First-principles data

| formula | symmetry | system | theory | remark | result |
|---|---|---|---|---|---|
| Zr2TiIr3Bi3 | I-4m2 | - | r²SCAN | - | volume 21.7 Å³ per atom |
| Pt2MoO4 | R-3m | spin-orbit: if heavy | the Boltzmann equation for a metal (on r2SCAN's electron-phonon coupling, with PBEsol's spin-orbit correction) | - | phonon-limited resistivity at 300 K in r2SCAN, with any correction for spin-orbit coupling 9.59 μΩ cm; phonon-limited resistivity at 300 K along the best direction in r2SCAN, with any correction for spin-orbit coupling 6.40 μΩ cm; ratio of the highest to the lowest resistivity by direction in r2SCAN, with any correction for spin-orbit coupling 402.97; mean free path of electrons at 300 K in r2SCAN, with any correction for spin-orbit coupling 28.8 nm; Drude lifetime of the electrons at 300 K 37.0 fs; resistivity at 300 K of a square wire 8 nm wide in r2SCAN, with any correction for spin-orbit coupling 12.2 μΩ cm |
| Ni3MnO6 | R3 | - | r2SCAN+U | - | density 5.85 g/cm³; energy above competing phases 26 meV/atom |
| Mg2NiZnGe2 | P-4m2 | spin-orbit: if heavy | phonons alone in r2SCAN, at 300 K | - | phonon-limited resistivity at 300 K in r2SCAN, with any correction for spin-orbit coupling 12.88 μΩ cm; mean free path of electrons at 300 K in r2SCAN, with any correction for spin-orbit coupling 11.4 nm |
| HgInAlTe4 | I-4 | temperature: 600, bands: hse06, carriers: holes, doping: 19 | phonons at Γ and the response to a field (r2SCAN+rVV10) | - | static permittivity, as AMSET was given it 13.1; polar phonon's effective energy 14 meV |
| Cu2InBS4 | I-4 | - | HSE | - | calculated least direct gap 2.50 eV; calculated band gap with spin-orbit coupling 2.45 eV; density 4.47 g/cm³; energy above competing phases 23 meV/atom |
| Sc3ZrN4 | Pm-3m | - | r²SCAN | - | formation energy -2.15 eV per atom |
| MnGa3O6 | P1 | - | r2SCAN+U | - | calculated least direct gap 1.63 eV |
| Li4LuSc3C2O4 | R3m | - | r²SCAN | - | electronic permittivity 9.23; lowest optical vibration at Γ 70 cm⁻¹; highest vibration at Γ, with the longitudinal shift 718 cm⁻¹; lowest polar vibration 70 cm⁻¹; static birefringence 4.24 |
| VSe | P6_3/mmc | (21-30) face | r²SCAN | may be polar | surface energy 1.41 J/m² |
| Pb3(AsO4)2 | P2_1/c | temperature: 900, bands: hse06, carriers: electrons, doping: 19 | AMSET without the carriers' screening of phonons (r2SCAN's bands fitted to HSE06's, with spin-orbit coupling) | - | mobility of electrons at 900 K by AMSET 0.0 cm²/(V s); mobility of electrons at 900 K by AMSET along the second-best axis 0.0 cm²/(V s); share of polar phonons in the pure crystal's scattering of electrons at 900 K 96 %; rate at which polar phonons scatter electrons in the pure crystal at 900 K 1568.6 per ps; mobility with 10¹⁹ electrons per cm³ at 900 K by AMSET 0.0 cm²/(V s); conductivity with 10¹⁹ electrons per cm³ at 900 K by AMSET 1 S/cm |
| Na2Mg2N | R-3m | - | r²SCAN | - | net magnetic moment 0.00 μB per atom |